Calculated properties

1. aqueous conversion of [Zn(C2H7NO)(H2O)4]²⁺ (octahedral, singlet, ligand bound by 1 alcohol OH and 1 amine N, protonated at coordinated alcohol O) to [Zn(C2H7NO)(H2O)5]²⁺ (octahedral, singlet, ligand bound by 1 amine N, protonated at alcohol O), balanced by liquid water; ligand, in any protonation state: ethanolamine: ωB97M-V/SMD//B3LYP-D4 with 12 explicit outer waters and a learned potential's vibrations (remark: not checked against measurements; unsure by about 10 kJ/mol) standard Gibbs energy change (ΔG°, 25 °C) 16.0 kJ mol⁻¹
2. bare Ru(0001) surface, reaction HfCp(NMe2)3 → Hf(C5H5)(NMe2)2* + NMe2* (HfCp(NMe2)3 = (cyclopentadienyl)tris(dimethylamido)hafnium) at a full inhibitor layer of C6H6 (bound by C6H6 → C6H6*; 2.5 per nm²), slab cell with a surface area of 1.57 nm²: rev-vdW-DF2//r2SCAN+rVV10 (remark: not checked against measurements; the inhibitors move aside, over an unknown barrier) energy change of reaction from isolated reactants to adsorbed products 1.74 eV
3. Si, substitutional aluminum complexed with a lithium interstitial defect, charge 0, atom: Li with 1 Al at 2.44 Å and 9 Si at 2.48 to 2.78 Å, part of the defect: PBEsol ΔSCF on r2SCAN geometries (remark: such values missed their lab check, which had only other elements; one k-point can split like atoms by about 0.3 eV) Li 1s core-level shift with respect to the lithium interstitial in the +1 charge state -0.48 eV
4. the reaction RhCl(PF3)* → RhCl* + PF3* on Rh(111) precovered with 6.0 N per nm², 1.01 nm² cell: harmonic transition-state theory on r2SCAN+rVV10//rev-vdW-DF2 (remark: the same calculation in rev-vdW-DF2 missed its lab check on clean surfaces' barriers; the layer has a lower arrangement that the search missed; the slab's lower magnetic state isn't used) log10 of the rate constant of the forward reaction in s⁻¹ at 200 °C 1.2, log10 of the rate constant of the forward reaction in s⁻¹ at 300 °C 3.1, log10 of the rate constant of the forward reaction in s⁻¹ at 400 °C 4.5
5. Al-site W at the [1-10] symmetric tilt Σ3 (112) grain boundary in CsCl-type RuAl, area per solute atom of 0.87 nm²: DFT (PBEsol) (remark: not checked against measurements) solute-induced change in the work of separation per solute atom in the Rice-Wang model, solute staying where cleavage leaves it (negative = embrittling) 1.21 eV
6. an isolated pair of neutral Br and Cd atoms, lowest electronic state found, relative to the separate atoms: scalar-relativistic Hartree-Fock (remark: not checked against measurements) E<sub>int</sub> at R = 2.2 Å -0.751 eV, E<sub>int</sub> at R = 2.4 Å -1.375 eV
7. CdTe (cadmium telluride), zinc substitutional on cadmium, BTE-RTA at 300 K, neutral defect density of 1e20 cm^-3: HSE06 (partly with r2SCAN force constants) + T-matrix and Boltzmann transport (remark: the same calculation in r2SCAN missed its lab check; a lower structure may have been missed; this charge state may not be the stable one) vibrational frequency below which modes carry 50% of the phonon heat flux 0.71 THz, phonon mean free path ℓ at which the normalised accumulated κ is 50% 180 nm
8. 180° wall between polar domains on the (21-30) plane of wurtzite AlN, array of kinks spaced 2.5 cells apart on an IDB*, wall moves as the kinks move, +3% equibiaxial strain in the (0001) plane: LDA on r2SCAN+rVV10 geometries (remark: not checked against measurements) γ<sub>DW</sub> 254.9 mJ/m², E<sub>a</sub> for one-step motion of the whole domain wall, per unit area 134.9 mJ/m²
9. amorphous SiO2 with 4.1 OH per nm², band of the Si-O stretch of OH bonded to Si (mixed with the motion of the slab's own bonds; bend of OH bonded to Si; one mode per cell) at the reacting site after the step O-H* + O-SiCl3* → (O)2SiCl2* + HCl (earlier: SiCl4 binds at O-H and loses Cl as HCl), 1.5 nm² cell: DFT (PBEsol) (remark: such values missed their lab check in r2SCAN+rVV10; one small patch, and a learned potential made the glass; the product may have lower forms) vibrational frequency in the harmonic approximation 1014 cm^-1
10. Ir(NH<sub>3</sub>)(H<sub>2</sub>O)<sub>5</sub>³⁺ (aq), oct., spin mult. 1: ωB97M-V/SMD//B3LYP-D4 with no outer waters q<sub>IAO</sub>(Ir) 1.35 e, intrinsic atomic orbital charge on the ammonia ligand 0.38 e, mean IAO charge of the aqua ligands 0.25 e, IAO charge on the most positive H 0.458 e
11. interstitial H in a stack of amorphous SiO2 between Pt(111) electrodes, 10.4 Å from the electrode's outer plane at interface 1, in the amorphous SiO2, 9.9×10¹³ per cm²: DFT (r2SCAN) (remark: one site in one model) stable charge state for E<sub>F</sub> at the electrode Fermi level 1 e, ΔN<sub>Bader</sub> of the electrode due to the defect (positive for electrons gained) 0.58, net atomic charge of H from Bader analysis 0.66 e, shortest interatomic distance from the H atom to a bonded neighbor, O 0.970 Å
12. bare NiSi (010) substrate (Pnma axes, b < a, c), Cl atom (in Cl2HSi; bonded to Si, and to Ni of the surface) of reacted SiHCl3 (split into Cl2HSi (on Ni and Si) and Cl (on Si)), surface coverage 0.89 nm⁻²: r2SCAN+rVV10 (remark: the thin slab distorts; the surface is metastable, as it has a lower form; other products may be lower) r(Cl-Si) 2.14 Å, adsorbate–surface Cl–Ni bond length 2.45 Å, vertical offset Δz from the highest non-H atom of the pre-adsorption surface 2.5 Å
13. amorphous InGaZnO<sub>4</sub> with a surface OH density of 6.9 nm⁻², C atom (bonded to 3 H and Al; C-Al 1.97 Å) of intact adsorbed AlMe3, surface coverage 0.86 nm⁻²: PBEsol ΔSCF on r2SCAN+rVV10 geometries (remark: its lab check passed, but had no case like this; one small patch, and a learned potential made the glass; the surface is metastable, as it has a lower form; at best metastable, as a reacted form is lower) C 1s core-level binding energy (CLBE, from the surface's pre-adsorption vacuum level, aligned to one measured peak) 287.74 eV
14. surface reaction AlH<sub>2</sub>F_ads → AlH<sub>2</sub>_ads + F_ads on single-crystal Mo(110): RPBE//rev-vdW-DF2 (remark: this method puts whole depositions too far uphill) surface reaction energy ΔE, each adsorbate in its own cell 0.97 eV
15. gaseous CdMe2, name: dimethylcadmium: binary-encounter-Bethe (BEB) theory on Hartree-Fock orbitals with an ωB97M-V threshold (remark: not checked against measurements; its ionization threshold is unsure) maximum total ionisation cross section by electron impact 10.5 Å², electron energy at which the ionization cross section peaks 74 eV
16. step in which adsorbed CHCHO and adsorbed O react to give adsorbed CHCO and adsorbed OH on W(110): harmonic transition-state theory on optB88-vdW//rev-vdW-DF2 (remark: the same calculation in rev-vdW-DF2 missed its lab check on barriers) lg(k<sub>f</sub>/s⁻¹) at 200 °C, site-normalised, unit coverages -8.5, lg(k<sub>f</sub>/s⁻¹) at 300 °C, site-normalised, unit coverages -4.7, lg(k<sub>f</sub>/s⁻¹) at 400 °C, site-normalised, unit coverages -2.1, base-10 logarithm of the per-site reverse rate constant in s⁻¹ at 300 °C and unit coverages 1.3
17. β-Si3N4 (P63/m), Er on Si's site, charge -1, no free-carrier scattering, averaged over directions: r2SCAN + T-matrix and Boltzmann transport (remark: this method missed its lab check on dopants that give free carriers; the defect's scattering is probably a little low; rough, as it's largely extrapolated to long waves; this method makes the pure crystal's conductivity far too high) phononic thermal conductivity at 300 K with 1 × 10²¹ defects per cubic centimetre 14.0 W/m-K
18. gas-phase dissociative electron attachment e⁻ + TMDSO → (CH3)2SiHOSiH(CH2)CH3⁻ + H, parent molecule: 1,1,3,3-tetramethyldisiloxane: ωB97M-V//ωB97X-D3(BJ) (remark: not checked against measurements) thermochemical onset at 0 K 2.94 eV
19. molybdenite (MoS<sub>2</sub>) (P6<sub>3</sub>/mmc), indium substitutional on molybdenum: DD-RSH-CAM (remark: a lower state may be missing; this method missed its lab check) acceptor ionization energy (-/0) 0.43 eV, (-/0) defect level below the bottom of the conduction band 1.03 eV, (2-/-) defect level above the top of the valence band 1.01 eV, (2-/-) defect level below the bottom of the conduction band 0.45 eV
20. Co substituting for Sc at the Σ5 (210)[001] symmetric tilt grain boundary in L12 Al3Sc, 0.89 solute atoms per nm²: RPBE (remark: not checked against measurements) segregation energy at the most favourable site relative to the corresponding bulk Al<sub>3</sub>Sc site, negative if bound -0.92 eV
21. bixbyite In2O3 (Ia-3), Y on In's site, C2-symmetric In site, neutral, 1e20 defects/cm³: PBEsol (partly with r2SCAN force constants) + T-matrix and Boltzmann transport (remark: the same calculation in r2SCAN missed its lab check) mean inverse phonon lifetime at 0.5 THz from the defect mass difference alone 0.00086 ns⁻¹, mean inverse phonon lifetime at 1 THz from the defect mass difference alone 0.014 ns⁻¹, mean inverse phonon lifetime at 1.5 THz from the defect mass difference alone 0.072 ns⁻¹, mean inverse phonon lifetime at 2 THz from the defect mass difference alone 0.25 ns⁻¹, mean inverse phonon lifetime at 3 THz from the defect mass difference alone 1.7 ns⁻¹, mean inverse phonon lifetime at 4 THz from the defect mass difference alone 6.1 ns⁻¹
22. the reaction CH3CH2CH2* → CH3CH2CH* + H* on Si-terminated C54-TiSi2(111): harmonic transition-state theory on RPBE//rev-vdW-DF2 log10 of the rate constant of the forward reaction in s⁻¹ at 200 °C 4.0, log10 of the rate constant of the forward reaction in s⁻¹ at 300 °C 5.6, log10 of the rate constant of the forward reaction in s⁻¹ at 400 °C 6.7, base-10 logarithm of the per-site reverse rate constant in s⁻¹ at 300 °C and unit coverages 9.7
23. gaseous AlOBr, name: bromooxoaluminium: binary-encounter-Bethe (BEB) theory on Hartree-Fock orbitals with an ωB97M-V threshold (remark: not checked against measurements) Maxwellian electron-impact ionization rate coefficient at T<sub>e</sub> = 2 eV 2.4e-16 m³/s, Maxwellian electron-impact ionization rate coefficient at T<sub>e</sub> = 3 eV 1.9e-15 m³/s, Maxwellian electron-impact ionization rate coefficient at T<sub>e</sub> = 5 eV 1.2e-14 m³/s, Maxwellian electron-impact ionization rate coefficient at T<sub>e</sub> = 10 eV 6.2e-14 m³/s
24. single Si atom adsorbed on a suspended 2H-MoSe<sub>2</sub> monolayer: hybrid DFT (HSE06) (remark: the defect holds the carrier little better than the perfect sheet does; the same atoms are lower as another defect; such values missed their lab check) acceptor ionization energy (-/0) 2.20 eV, (-/0) defect level below the bottom of the conduction band -0.22 eV, defect level ε(0/-1) with respect to the vacuum level -3.53 eV